DFT results

## Mg2Bi2O7 (C2/m), lattice parameters set to Mg2V2O7 values
DFT-r2SCAN results
remark: doubtful
average high-frequency dielectric constant: 4.741
zero-frequency electronic refractive index (directional average): 2.177

## ScCd3AlO6 (R3m)
DFT-PBEsol results
remark: doubtful
average high-frequency dielectric constant: 5.208
zero-frequency electronic refractive index (directional average): 2.282